r2SCAN run on monoclinic Ti2Pt2Se7Te [Pm], neutral point defect Pt_Ti (site 2 of 2), supercell of 24 atoms finished: electronic density of states near the Fermi level (within about 0.4 eV) = 0.277 states/eV per atom
r2SCAN+rVV10+SOC run on La8As3Se5 [R-3m], Te substituting for Se (site 1 of 3), 1 in 10 finished: electronic density of states near the Fermi level (within about 0.4 eV) = 0.471 states/eV per atom